Si(100)-(2×1), with one H on each dimer atom, gain peak (mostly the antisymmetric deformation of CH3 bonded to N; the higher in wavenumber of 2 such) in the infrared difference spectrum (after less before, reacting groups only, field normal to the surface, 20 cm-1 line width) of the step Si-H* + Hf(NEtMe)4 → Si-Hf(NEtMe)3* + HNEtMe, 1.2 nm² cell by r2SCAN+rVV10 (remark: the product may have lower forms) -> harmonic vibrational wavenumber ν̃ 1496 cm-1
β-Si3N4, P(Si)–H(i) center, charge 0, Cs symmetry, local vibrational mode: the 2nd highest of 3 by HSE06 at r2SCAN's lattice (remark: may lie within the host's longitudinal optical band) -> ω_harm 1164 cm-1
hydroxylated β-Ga2O3(010) bearing 5.8 terminal OH and 5.8 μ-OH per nm², band of the Ga-O stretch of OH bonded to Ga (the 3rd highest in wavenumber of 3 such; 2 modes per cell), cell area 1.4 nm² by r2SCAN+rVV10 (remark: such values missed their lab check in r2SCAN+rVV10; noisy force constants) -> harmonic vibrational frequency (intensity-weighted average) 504 cm-1, harmonic frequency with H replaced by D 492 cm-1
clean Si0.5Ge0.5(001)-2×1, band of the wag of AsH2 bonded to Si (one mode per cell) at the reacting site after the step AsH3(g) → AsH2* + H* (at the two atoms of one dimer (bare Si and bare Si)), cell area 2.5 nm² by rev-vdW-DF2 (remark: the product may have lower forms) -> harmonic vibrational wavenumber ν̃ 571 cm-1
hydroxylated monoclinic HfO2(-111), with 2.3 terminal OH and 2.3 bridging OH per nm², gain peak (mostly the O-H stretch of hydrogen-bonded OH bonded to two Hf; the higher in wavenumber of 2 such) in the infrared difference spectrum (after less before, reacting groups only, field normal to the surface, 20 cm-1 line width) of the step O-H* + HfI4 → O-HfI3* + HI, 1.3 nm² cell by r2SCAN+rVV10 (remark: such values missed their lab check in r2SCAN+rVV10; the product may have lower forms) -> harmonic vibrational wavenumber ν̃ 3545 cm-1
hydroxylated bixbyite In2O3(111) slab carrying 3.4 bridge-bonded OH per nm², band of the bend of OH bonded to two In (3 modes per cell), cell area 1.8 nm² by DFT-PBEsol (remark: such values missed their lab check in r2SCAN+rVV10) -> harmonic vibrational frequency (intensity-weighted average) 748 cm-1
α-cristobalite SiO2(101) with 4.9 single silanols per nm², band of the rock of SiH2 bonded to I and O (mixed with the twist of SiH2 bonded to I and O; skeletal bend at SiH2 bonded to I and O; one mode per cell) at the reacting site before the step O-SiH2I* + H2O → O-SiH2(OH)* + HI (earlier: SiH2I2 binds at O-H and loses I as HI), 1.6 nm² cell by rev-vdW-DF2 (remark: such values missed their lab check in r2SCAN+rVV10) -> harmonic vibrational wavenumber ν̃ 559 cm-1
hydroxylated monoclinic ZrO2(-111), with 4.5 bridging OH per nm², band of the O-H stretch of OH bonded to two Zr (the lower in wavenumber of 2 such; one mode per cell) at the reacting site after the step O-H* + MoO2Cl2 → O-MoO2Cl* + HCl, 1.3 nm² cell by DFT-PBEsol (remark: such values missed their lab check in r2SCAN+rVV10; the product may have lower forms) -> harmonic vibrational wavenumber ν̃ 3674 cm-1